hexagonal Ti2PbC (space group P63/mmc, no. 194), Mg replacing Ti (Mg_Ti), 1 in 16 | LDA | average DOS within approximately ±0.4 eV of the Fermi level 0.471 states/eV per atom